First-principles data

With r2SCAN, we obtain for L10 CuNi a root mean square Fermi velocity of 4.44 10⁵ m/s, an intraband plasma frequency for a-axis polarisation of 6.53 eV, an ω<sub>p</sub> (E ∥ b) of 6.53 eV and an unscreened plasma frequency along c of 6.17 eV.

Calculations on Pd<sub>5</sub>Se<sub>8</sub> (space group F-43m, no. 216) with r2SCAN yield a D<sub>calc</sub> of 6.70 g/cm³, a formation energy with respect to competing phases of 45 meV atom⁻¹, a cohesive energy per atom of 3.43 eV per atom and a density of states at the Fermi level of 0.31 per eV per atom.

With Boltzmann equation in r2SCAN, we obtain for Ag<sub>6</sub>SiO<sub>8</sub>S (space group I4<sub>1</sub>/amd, no. 141) (remark: without scattering by electrons) a ratio of the largest to the smallest principal lattice thermal conductivity at room temperature calculated with r2SCAN of 1.23, a lattice thermal conductivity along the least conductive direction at room temperature (r2SCAN) of 1.20 W/(m·K) and an average lattice thermal conductivity at room temperature from the Boltzmann transport equation with r2SCAN of 1.30 W/(m·K).

Calculations on HfSi<sub>2</sub>O<sub>6</sub> (space group C2/c, no. 15) (wavelength: 248, thickness: 2000, diameter: 80, bias: 5, gap: HSE06, bands: semilocal, hole mobility: 29) with a photodiode's simulation (drift-diffusion from r2SCAN and HSE06, with an input set by hand) (remark: with an input set by hand; for evenly absorbed light, since the calculation absorbs none) yield a photodiode cut-off frequency of 0.44 GHz and a photocurrent density at saturation of 108.3 A/cm².

Calculations on GaZnAgTe<sub>3</sub> (space group Cm, no. 8) (temperature: 300) with Boltzmann equation in PET-MAD, on a structure that the potential relaxed and DFT didn't yield a relative coherence contribution to the lattice thermal conductivity at room temperature (BTE, machine-learned potential) of 1.69 %, a relative contribution of four-phonon processes to the scattering of heat-carrying modes at room temperature, from the Boltzmann transport equation with a machine-learned potential of 18.8 %, a κ-weighted median phonon MFP (MLIP, BTE, 300 K) of 112.7 nm, a lattice thermal conductivity κ<sub>a</sub> at room temperature (Boltzmann transport, ML potential) of 3.81 W/(m·K), a phononic thermal conductivity κ<sub>ph</sub> parallel to the crystallographic b axis at room temperature from the BTE with a machine learning potential (MLP) of 3.84 W/(m·K) and a lattice thermal conductivity along [001] at room temperature obtained by solving the BTE with MLIP force constants of 3.55 W/(m·K).

With r2SCAN+rVV10, we obtain for YSi<sub>3</sub> (space group I4/mmm, no. 139) a magnetic moment per atom of 0.00 Bohr magnetons per atom.

With r2SCAN, we obtain for ordered Mg<sub>0.5</sub>Cd<sub>0.5</sub>O (space group Pna2<sub>1</sub>, no. 33) a D<sub>calc</sub> of 5.06 g/cm³, a formation energy with respect to competing phases of 92 meV atom⁻¹ and a cohesive energy per atom of 4.14 eV per atom.

Calculations on GaScZnO<sub>4</sub> (space group P4<sub>1</sub>22, no. 91) with HSE06 yield a theoretical min. direct gap of 5.06 eV.

Calculations on LiBa2Sn6 (space group P-3m1) with PBEsol yield a magnetic moment per atom of 0.00 Bohr magnetons per atom.

With r2SCAN, we obtain for a (11-20)-oriented Ta<sub>2</sub>CaN<sub>3</sub> surface (space group P6<sub>3</sub>/mcm, no. 193) a vacuum work function of 3.13 eV.

Calculations on Hf5ZnSb2 (space group I4/mcm) with r2SCAN yield a cell volume per atom of 20.6 Å³ per atom.

With r2SCANh, we obtain for CuTi2O2(PO4)2 (space group P21/c) a formation energy per atom of -2.62 eV per atom.

With r2SCAN+rVV10, we obtain for a (11-20)-oriented Al<sub>5</sub>Ta surface (space group P6<sub>3</sub>22, no. 182) a vacuum work function of 4.24 eV.

Calculations on NdRb<sub>2</sub>P<sub>5</sub>O<sub>15</sub> (space group Cc, no. 9) with r2SCAN yield a D<sub>calc</sub> of 3.53 g/cm³ and a formation energy with respect to competing phases of 7 meV atom⁻¹.

Calculations on Fe3Co4Si (space group I4/mmm) with r2SCAN, with independent particles yield an extinction coefficient k of the film at 193 nm of 1.59 and a real part of the film's complex refractive index at 193 nm of 1.70.

With r2SCAN, we obtain for ordered Mg<sub>0.2</sub>Zn<sub>0.8</sub>S (space group P3m1, no. 156) a r2SCAN-BTE phonon thermal conductivity at room temperature, maximised over all directions of 22.96 W/(m·K).